[LAK on r2SCAN geometries] a-InGaZnO (In:Ga:Zn = 1:3:6), Zn atom (bonded to 4 O at 1.91 to 2.12 Å), sample 3, generated by quenching, no defect introduced (remark: such values missed their lab check; a learned potential made the glass): ⁶⁷Zn C_Q = 33.9 MHz
[hybrid DFT (HSE06)] oxygen vacancy (V_O) close to the interface between amorphous HfO2 and amorphous InGaZn4O7, 0.2 Å into the a-HfO2 from interface 1 (remark: one site in one model; shallow levels aren't counted; the defect moves or rebonds away from this site; a lower structure may be missing): stable defect charge from VBM to CBM of amorphous InGaZn4O7 = 2 e
[LC-ωPBE-D3(BJ)/SMD//B3LYP-D4 with no outer waters] binding of neutral C10H16N2O8 to [Hf(OH)4(H2O)2] in water yielding [Hf(C10H12N2O8)(H2O)2] and 4 H2O, ligand, in any protonation state: ethylenediaminetetraacetate (remark: not checked against measurements, and ωB97M-V/SMD's mean absolute error on binding constants is 8.1 log units): log K value for the reaction at 25 °C = 38.1
[DFT (r2SCAN)] Ru (P6_3/mmc), W_Ru at the (0001) I1 stacking fault: Q_Bader(W), site nearest the fault plane = 0.87 e, nearest-neighbor distance of W on the site nearest the fault plane = 2.681 angstrom, Q_Bader(W), far from the fault = 0.91 e, nearest-neighbor distance of W far from the fault = 2.647 angstrom, relaxation volume far from the fault = 2.3 Å^3
[HSE06 (partly with r2SCAN force constants) + T-matrix and Boltzmann transport] zinc-blende GaSb (F-43m), substitutional H impurity at the Sb site, q = -2, H relaxed off-site to a vacancy–interstitial-like geometry, no electron–phonon scattering, defect density 1e20 cm⁻³ (remark: the same calculation in r2SCAN missed its lab check on dopants that give free carriers; from a small supercell, whose images affect the defect strongly; rough, as an atom is too loosely held to be harmonic): mean phonon-defect scattering rate at 0.5 THz (mass perturbation only) = 0.046 ns⁻¹, mean phonon-defect scattering rate at 1 THz (mass perturbation only) = 0.74 ns⁻¹, mean phonon-defect scattering rate at 1.5 THz (mass perturbation only) = 5.8 ns⁻¹, mean phonon-defect scattering rate at 2 THz (mass perturbation only) = 25 ns⁻¹, mean phonon-defect scattering rate at 3 THz (mass perturbation only) = 70 ns⁻¹
[LC-ωPBE-D3(BJ)/SMD//B3LYP-D4 with no outer waters] aqueous conversion of [VO(H2O2)(O2)(H2O)3]⁺ (distorted pentagonal bipyramidal, singlet, ligand bound by 2 O and 1 OH, protonated at O and coordinated O) to [V(O2)2(H2O)3]⁺ (pentagonal bipyramidal, singlet, ligand bound by 4 O), balanced by liquid water; ligand, in any protonation state: peroxide (remark: not checked against measurements): standard Gibbs energy change (ΔG°, 25 °C) = 15.6 kJ/mol
[r2SCAN+rVV10] Ir(111) with an adatom, reaction Ir* + Hacac(g) → Ir(acac)* + 0.5 H2(g) at the added Ir atom (originally bonded to 3 Ir), 1.59 nm² cell (remark: not checked against measurements): reaction energy ΔE for taking up the ligand = -2.02 eV
[DFT (r2SCAN)] wurtzite GaN with Sc on 25% of the cation sites, with the dopants confined to every second basal plane, stress-free, Ga36Sc12N48 cell, lowest unconstrained path found for polarization reversal in 48 formula units (remark: not checked against measurements): polarization reversal barrier = 88.9 meV per formula unit
[RPBE ΔSCF on r2SCAN+rVV10 geometries] clean (100) surface of TiN, O atom (bonded to O, and to Ti of the surface; one of 2 alike) of intact adsorbed O2, at a coverage of 0.86/nm² (remark: not checked against measurements): O 1s binding energy shift relative to O bonded to 2 H in gas-phase H2O, with the work function of the adsorbate-free surface added = -6.19 eV
[r2SCAN+rVV10] a shorted capacitor of polar (Pca21) Hf0.5Zr0.5O2 (001) between B-ended TiB2(0001) electrodes, 8 cation planes thick, ordered alloy, AlB2-type TiB2 strained to fit the film, abrupt single-domain model, polarization counted from cubic fluorite, planes counted from the interface that the polarization points away from (remark: not checked against measurements): electronic density of states D(EF) in cation layer 7 = 0.0026 per eV per cation, electronic density of states D(EF) in cation layer 8 = 0.061 per eV per cation
[rev-vdW-DF2 with HSE06 band edges] cubic SrTiO3 (Pm-3m), P on Sr's site, with the pure elements as reservoirs (remark: not checked against measurements): ΔHf (EF = E_VBM + Eg/2) = 2.76 eV, energetically most favorable charge state, Fermi level halfway between VBM and CBM = 3 e
[r2SCAN+rVV10] aluminum-doped Hf0.5Zr0.5O2, monoclinic P21/c polymorph, 12.5% cation-site substitution, 3.12% of O sites vacant as compensation, lattice-matched to the polar phase's (111) plane under +2% biaxial strain, own minimum-energy orientation, cation disorder from a single Hf14Zr14Al4O62 SQS: effective number of nearest neighbors of O = 3.2, average bond length of O = 2.087 angstrom
[RPBE on rev-vdW-DF2 geometries] one Na atom on defect-free freestanding single-layer 1H-NbS2 (remark: the same calculation in r2SCAN+rVV10 missed its lab check): Eb at the lowest-energy site, relative to the free atom (positive = bound) = 2.86 eV, energy at the top of the pass-through barrier, relative to the atom far from the sheet = 2.70 eV
[HSE06 on r2SCAN geometries] non-crystalline In-Zn oxide of metal composition In:Zn = 5:1, In atom (neighbours O at 2.12, 2.17, 2.20, 2.24, 2.26 and 2.34 Å; nearest metal Zn at 3.09 Å; 5.13 Å from the defect) at an O vacancy (charge +1; the missing O was bonded to 3 In; nearest metals In at 2.1 Å, In at 2.5 Å, In at 2.6 Å, In at 3.1 Å and In at 3.3 Å) (remark: not checked against measurements; a learned potential made the glass; it may ionize in a larger cell; this method's Ga and In couplings were 30 to 70% too small in two measured radicals; the isotropic part lacks core polarization; this form is never the stable one in HSE06): ¹¹⁵In isotropic hyperfine coupling constant = 262 MHz, ¹¹⁵In hyperfine coupling tensor principal component (smallest in magnitude) = 259 MHz, intermediate-magnitude principal value of the ¹¹⁵In hyperfine tensor = 259 MHz, ¹¹⁵In HFCC (largest-magnitude principal component) = 268 MHz
[harmonic transition-state theory on optB88-vdW//rev-vdW-DF2] SiBr3Cl_ad → SiBr3_ad + Cl_ad on TiSi2(021) (C49 phase, Si termination, axes b > c > a) (remark: the same calculation in rev-vdW-DF2 missed its lab check on barriers): base-10 logarithm of the forward reaction rate constant in s⁻¹ at 200 °C = 6.7, base-10 logarithm of the forward reaction rate constant in s⁻¹ at 300 °C = 7.8, base-10 logarithm of the forward reaction rate constant in s⁻¹ at 400 °C = 8.5, log10 of the reverse rate constant in s⁻¹ at 300 °C, per site at unit coverages = -2.8, log10 of the reactive uptake coefficient per gas-surface collision at T = 300 °C = -4.8
[DFT (LDA)] tetragonal polymorph of Hf0.5Zr0.5O2 (P42/nmc) with germanium replacing 9.38% of the host cations, stress-free, Zr15Hf14Ge3O64 SQS supercell, one configuration (remark: not checked against measurements): mean optical dielectric constant = 5.33
[ωB97M-V//ωB97X-D3(BJ)] the gas-phase dissociative electron attachment e⁻ + SiHEt2 → SiEt2⁻ + H (remark: not checked against measurements): 0 K thermochemical limit for the reaction = 2.24 eV
[ωB97M-V//ωB97X-D3(BJ)] the gas-phase dissociation HfCl3(OH)⁻ → HfCl3 + OH⁻ (remark: not checked against measurements): reaction energy for dissociation at 0 K = 4.74 eV
[DFT-PBEsol] polar orthorhombic (Pca21) Hf0.5Zr0.5O2 with Er on 6.25% of the cation sites and compensating vacancies on 1.56% of the O sites, (111) film at +2% biaxial strain, one quasi-random Hf15Zr15Er2O63 cell, single domain, axis 1 the long one and 3 along the polarization as counted from fluorite (remark: not checked against measurements): effective piezoelectric coefficient d33,f of a clamped film along the film normal = 0.66 pm/V
[r2SCAN+rVV10 with PBEsol's Born charges and ε∞] rutile TiO2 with 2 Sc_Ti and 1 V_O per 8-f.u. cell, (110)-oriented film constrained to the SnO2 lattice, most stable arrangement tested, Cm phase, ideal rutile frame with a ≤ b, single-domain state at fixed strain and 0 K (remark: this method missed its lab check; for one orientation of the dopants; the cell is polar, so this may be a frozen ferroelectric's response; undoped rutile TiO2 comes out much too soft): out-of-plane dielectric constant between fields of ±1 MV/cm = 29.1, out-of-plane ΔP at 1 MV/cm (stiffer polarity) = 2.32 μC cm⁻², volumetric energy storage density (ESD) at 1 MV/cm across the film thickness in the stiffer bias polarity = 1.13 J/cm³
[rev-vdW-DF2] the reaction Ir(CO)2* → Ir(CO)* + CO* on Al/Ir-terminated IrAl(110) (remark: this method missed its lab check; an earlier saddle may be higher): activation energy from the adsorbed reactant = 0.57 eV
[hybrid DFT (HSE06)] diamond cubic Si (Fd-3m), Zn on Si's site next to interstitial O, in its lowest form at each charge: acceptor level (0/-1) above Ev = 0.97 eV, pressure coefficient of the energy separation from the VBM up to the (0/-1) level = 43 meV/GPa, d(EC − ET)/dp, 0/-1 level = -61 meV/GPa
[r2SCAN-D4//ωB97X-D3(BJ)] electron-attachment-induced cleavage of vapor-phase C2H5Br into neutral CH3CHBr and the atomic hydrogen anion, parent molecule: bromoethane (remark: not checked against measurements): 0 K thermochemical limit for the reaction = 3.24 eV
[rev-vdW-DF2] bixbyite In2O3(111) hydroxylated to 3.4 bridging OH groups per nm², band of the antisymmetric deformation of CH3 bonded to Si (6 modes per cell) at the reacting site after the step O-H* + SiMe3(NMe2) → O-SiMe3* + HNMe2, cell area 1.8 nm² (remark: such values missed their lab check in r2SCAN+rVV10; the product may have lower forms): mean harmonic wavenumber weighted by IR intensity = 1410 cm⁻¹
[r2SCAN+rVV10] restructured clean m-HfO2(001) after adsorption of 17.1 HF molecules per nm², removal of one surface atom as HfF4(g), 1.05 nm² surface cell (remark: not checked against measurements; a rebuilt layer, which a real surface needn't reach; an upper bound): energy cost of removal at the easiest site found, with any ligands abstracted from the surface = 3.14 eV
[transition-state theory on r2SCAN+rVV10] Cu2O(100) slab with 5.6 bridge-bonded OH per nm² (native Cu oxide model), reaction O-H* + MoOF4 → O-MoF4(OH)*, at a gas pressure of 10 Pa, in a 1.43 nm² simulation cell (remark: this method missed its lab check on sticking probabilities; an electron probably moves on adsorption; the product can fall back, so it assumes a further step that takes 1 s; with estimated vibrations): log10 of the net rate per site in s⁻¹ at 150 °C, ignoring competing reactions = -4.1, log10 of the net rate per site in s⁻¹ at 250 °C, ignoring competing reactions = -3.3, log10 of the net rate per site in s⁻¹ at 350 °C, ignoring competing reactions = -2.9, log10 of the net rate per site in s⁻¹ at 450 °C, ignoring competing reactions = -3.7
[r2SCAN with spin–orbit coupling + Boltzmann transport with a constant mean free path] Mg2Rh (I4/mmm), r2SCAN structure (remark: the same calculation in r2SCAN missed its lab check): normal Hall coefficient at 295 K (low field along a, negative for n-type conduction) = 0.641 ×10⁻¹⁰ m³/C, normal Hall coefficient at 295 K in a weak magnetic field parallel to c (negative for n-type conduction) = 3.55 ×10⁻¹⁰ m³/C, ordinary RH at 295 K (low-field limit, directional average, negative if electron-like) = 1.61 ×10⁻¹⁰ m³/C
[HSE06 ΔSCF on r2SCAN+rVV10 geometries] adsorbate-free Ge(100) with buckled Ge-Ge dimers in a p(2×2) arrangement, C atom (bonded to 2 C and O) of intact adsorbed acetylacetone (enol), at a coverage of 0.78/nm² (remark: not checked against measurements; less sure, as electrons probably drifted into a level that the hole pulls down): C 1s core-level binding energy shift ΔEB referenced to C bonded to O and 2 C in the free Hacac molecule (1.25, 1.43 and 1.50 Å from its heavy neighbors) = -2.71 eV
[DFT (r2SCAN)] an interstitial O2 molecule in amorphous In-Ga-Zn oxide (In:Ga:Zn = 3:2:1), charge -2, as a peroxide ion, with O bonded to In at 2.27 Å, In at 2.28 Å, and O bonded to In at 2.32 Å, In at 2.36 Å (remark: a learned potential made the glass): O–O bond length = 1.492 angstrom, highest harmonic frequency from a partial Hessian of the defect atoms only = 840 cm⁻¹, average net Bader charge on that O = -0.71 e
[r2SCAN+rVV10] non-crystalline Al2O3 with 7.2 surface OH groups per square nanometer, reaction C4H11O3Si* + H* → Si(nBu)(OH)3 at a full inhibitor layer of butyltrihydroxysilane (bound by Si(nBu)(OH)3 + OH* → SiC4H11O3* + H2O; 3.6 per nm²), 1.11 nm² supercell (remark: one patch of a glass that a learned potential made; the slab has a lower form): Bader partial charge on the reacting Al atom in the transition-state structure = 2.59 e, Bader partial charge on the reacting H atom in the transition-state structure = 0.62 e
[PBE0-D3(BJ) on r2SCAN+rVV10 geometries] hydrogenated amorphous silicon carbonitride (SiCN:H) with 39% H (modelled as Si36N22C28H54), reaction Si-N + NH3 → Si-NH2 + H-N of one molecule with one Si-N bond, at one 1.79 Å bond picked for a low product, with the attacked Si bonded to 4 N, and the leaving N to 3 Si at angles of 112° and 127° to the bond (remark: the same calculation in r2SCAN+rVV10 missed its lab check on reaction energies; the glass is a bond-switching model): product-state energy with the free molecule plus empty glass as the zero of energy (negative = more stable) = -1.15 eV
[HISS] Si dangling bond (backed by three O) with added F near the interface of SiO2 on Si0.75Ge0.25(110) strained to Si, 4.3 Å into the a-SiO2 from interface 2 (remark: one site in one model; the site was built around H, so may be tight; a lower structure may be missing; not checked against measurements): reaction energy ΔE of passivation by atom exchange with F2 molecules, for a Fermi level in the middle of the Si0.75Ge0.25 band gap (ΔE < 0 if exothermic) = -6.22 eV, passivation reaction energy (negative if exothermic) from HF, releasing 1/2 H2 (Fermi level at mid-gap of Si0.75Ge0.25) = -3.18 eV